Formula & Symmetry & Method & Birefringence at 285 nm & Index of refraction n for 285 nm light & Theoretical absorption onset offset E$_{onset}$ − E$_g$ [eV] \\
\hline
CaTa$_2$O$_6$ (calcium metatantalate) & #200 & an independent-particle absorption spectrum (r²SCAN, shifted to G0W0's gap) & 0.000 & 2.45 & 0.16 \\